With PBEsol (partly with r2SCAN force constants) + T-matrix and Boltzmann transport, we obtain for the point defect Cl_i in 3C-SiC (defects of charge +1 at 1×10²⁰ cm⁻³, 300 K, single-mode relaxation time approximation, no scattering by free electrons or holes) (remark: the same calculation in r2SCAN missed its lab check on dopants that give free carriers; the defect's scattering is probably a little low; may not be converged in the phonon mesh; from a small supercell, whose images affect the defect strongly) a phonon frequency at 50% thermal conductivity accumulation of 2.6 THz and a phonon mean free path ℓ at which the normalised accumulated κ is 50% of 1200 nm.